Calculated properties

La$_{4}$Sc (R$\bar{3}$m), under an applied pressure of 1.5 GPa; r2SCAN (remark: without LO-TO splitting); maximum zone-center phonon frequency (no LO-TO splitting) 152 1/cm
YVS$_{4}$ (P$\bar{1}$), under an applied pressure of 2 GPa; HSE06+D3 (remark: without LO-TO splitting); maximum zone-center phonon frequency (no LO-TO splitting) 561 1/cm
CuGaZn (P4/nmm); LDA; density of states within about 0.2 eV of the Fermi energy 0.308 states/eV per atom
Si (Ia-3), -2.4% biaxial strain in the (001) plane; GFN1-xTB (tight binding); energy difference ΔE with respect to the unstrained lattice 11.64 meV/atom; average in-plane stress (tensile positive) -4.075 GPa
CsAgBr2 (P4/nmm); TASK; calculated bandgap 3.45 eV
GaAl$_{3}$N$_{3}$P (Amm2); PBEsol; atomic volume 12.7 Å³/atom
ordered Mg$_{0.5}$Cd$_{0.5}$O (R$\bar{3}$m), -1% biaxial strain parallel to (0001); PET-OMat-S (machine-learned potential); energy difference ΔE with respect to the unstrained lattice 1.957 meV/atom; average in-plane stress (tensile positive) -2.735 GPa
ordered AlAs$_{0.5}$Sb$_{0.5}$ (R3m); PBEsol; E$_{f}$ -0.24 eV/atom
WMoSi2C4 (P3m1), -1% uniaxial strain along [0001]; PBEsol; calculated bandgap 0.00 eV
chalcopyrite CuInS2 (I-42d); HSE06; calculated bandgap 1.29 eV [observed: band gap = 1.5 eV (tetragonal, direct)]
ordered Sc$_{0.6}$Al$_{0.4}$N (R$\bar{3}$m), +1% biaxial strain parallel to (0001); SCAN0; calculated bandgap 2.58 eV
triclinic Au4Se4IBr3 (P1); HSE06 (remark: doubtful: it includes the strain energy of another functional's geometry); E$_{f}$ -0.18 eV/atom